Simulation summary

With HSE06 on r²SCAN geometries, we obtain for an O atom (bonded to 1 In, 1 Ga and 1 Zn; 2.80 Å from the defect) at an O vacancy (charge 0; the missing O was bonded to 2 In and 1 Ga; nearest metals In at 1.0 Å, In at 2.2 Å, Ga at 2.9 Å, Ga at 3.4 Å and Zn at 3.7 Å) in amorphous InGaZnO4 (cooled at 270 K/ps) (remark: such values missed their lab check; a learned potential made the glass; the structure isn't a minimum in HSE06) a ¹⁷O NMR quadrupolar coupling parameter C_Q of 5.56 MHz.